First-principles data

r²SCAN gives Pt₂AgAu₃ (Amm2) an atomic volume of 16.7 Å^3/atom.
r²SCAN predicts that Sm₂HfN₃ (C2/c) has a formation energy per atom of -1.80 eV per atom.
r²SCAN gives the (02-27) surface of Ti3Cr2Tc2 (R-3m) a surface energy σ of 2.52 J/m^2.
r²SCAN predicts that the Sc₃InO₆(112̄0) surface (R3) has a surface energy σ of 1.63 J/m^2.
r²SCAN gives Ni₂ZnGa (Fm3̄m) a ρ of 8.93 g/cm^3, a ΔE vs. competing phases of 4 meV/atom, a cohesive energy of 3.72 eV per atom and a N(E_F) of 0.51 per eV per atom.
r2SCAN+rVV10 gives Hg₅Cd₅Te₂S₈ (P2₁) a ρ of 6.41 g/cm^3, a ΔE vs. competing phases of 32 meV/atom and a cohesive energy of 2.47 eV per atom.
r2SCAN+rVV10 predicts that NaAg (Fm3̄m) has a calculated E_g of 0.00 eV.
r²SCAN gives the neodymium dititanate pyrochlore(110) surface a surface energy σ of 1.13 J/m^2.